DFT results

Q: What does DFT-r2SCAN give for decohesion at a (111) layer of bismuth atoms substituting for copper in Cu (space group Fm$\bar{3}$m) (Γ_Bi = 4.52 nm⁻² (1 per 4 primitive 2D cells), cell charge q = 0, cleaved between atomic planes spaced by 2.06 Å) (remark: not checked against measurements; the guests by themselves already part the crystal)?
A: The ideal work of separation to form two relaxed surfaces is 0.959 J m⁻².

Task: estimate the PBEsol on rescaled r2SCAN geometries result for cleavage on the (110) plane of TaAl3 (space group I4/mmm) (D022 structure, cut between atomic planes 1.36 Å apart, with Al outermost on one side and Ta and Al on the other) (remark: not checked against measurements).
Answer: ideal work of separation to form two surfaces relaxed with (1×1) periodicity 3.51 J m⁻², sum of the unrelaxed surface energies of the two cleavage faces (γ$_1$ + γ$_2$) 4.59 J m⁻² and maximum traction under rigid separation (estimated at the r2SCAN peak-traction opening) 30.8 GPa

Task: estimate the RPBE on rescaled r2SCAN geometries result for cleavage through a sheet of Se on Al sites in the (111) plane of Al (space group Fm-3m) (3.63 Se per nm² or 1 per 4 primitive cells of the plane, neutral cell, cut between atomic planes 2.30 Å apart) (remark: not checked against measurements).
Answer: ideal work of separation to form two relaxed surfaces 0.563 J m⁻²

Q: What does DFT-r2SCAN give for the C54 TiSi2(001) / about 10 Å of melt-quenched TiN / C54 TiSi2(001) junction (the lowest in energy of 3 small samples, listed from the bottom up, close-packed rows parallel, with a the shortest axis and c the longest) (remark: this method missed its lab check; a learned potential made the glass; the parted faces rebuild)?
A: The relaxed work of separation at the weakest rigid cut is 2.16 J m⁻².

Q: What does PBEsol on rescaled r2SCAN geometries give for cleavage along the (110) plane of AlNi (space group Pm$\bar{3}$m) (cleaved between atomic layers 2.02 Å apart, each surface terminated by both Ni and Al) (remark: not checked against measurements)?
A: The ideal work of separation to form two surfaces relaxed with (1×1) periodicity is 3.63 J m⁻², the sum of the unrelaxed surface energies of the two cleavage faces (γ$_1$ + γ$_2$) is 3.80 J m⁻² and the maximum traction under rigid separation (estimated at the r2SCAN peak-traction opening) is 26.8 GPa.

Q: What does optB88-vdW on rescaled r2SCAN+rVV10 geometries give for cleavage along the (0001) plane of C (space group P6$_3$/mmc) (graphitic polymorph, split between adjacent atomic planes 3.33 Å apart in the bulk) (remark: not checked against measurements)?
A: The ideal work of separation to form two surfaces relaxed with (1×1) periodicity is 0.450 J m⁻², the sum of the unrelaxed surface energies of the two cleavage faces (γ$_1$ + γ$_2$) is 0.450 J m⁻² and the maximum cohesive stress σ$_{max}$ for rigid separation, estimated at the r2SCAN+rVV10 peak position is 2.42 GPa.

Task: estimate the PBEsol on rescaled r2SCAN geometries result for cleavage along the (110) plane of TiN (space group Fm$\bar{3}$m) (stepped cut, 4.23 × 5.98 Å cell) (remark: not checked against measurements; may be of another magnetic state).
Answer: work of cleavage into two relaxed surfaces with the energetically most favourable structure found at the r2SCAN level 4.62 J m⁻²

Q: What does PBEsol on rescaled r2SCAN geometries give for decohesion at a (110) layer of sulfur atoms substituting for molybdenum in Mo (space group Im$\bar{3}$m) (Γ_S = 3.56 nm⁻² (1 per 4 primitive 2D cells), cell charge q = 0, cleaved between atomic planes spaced by 2.23 Å) (remark: not checked against measurements)?
A: The ideal work of separation to form two relaxed surfaces is 4.88 J m⁻².